Computed values

crystal, space group, case, functional, conduction band minimum below the vacuum level [eV]
Mg2NiO3, C2/m, "(111) slab, outermost layer MgNiO2, subsurface Mg2O2, from the bulk band edges", r²SCAN+U, 1.31